Simulation summary

We ran r²SCAN on a free-standing 2D crystal of VSiTe (No. 129) (1 layer) and found that its computed energy band gap is 0.0 eV.

When a free-standing 2D crystal of Ta₅Te₂ (No. 139) (2 layers) is calculated with rVV10, the N(E) within ~0.2 eV of EF is 0.660 states/eV per atom.

When a (001)-oriented surface of RbBeI₃ (No. 12) (12.0 Å film) is calculated with r²SCAN, the ionization potential is 6.0 eV.

We ran r²SCAN on a neutral O interstitial in CdZn₂O₃ (No. 4) (24-atom cell) and found that its computed maximum bandgap in the neighbourhood of the Fermi energy is 0.800 eV and its computed highest occupied to lowest unoccupied eigenvalue gap is 0.800 eV.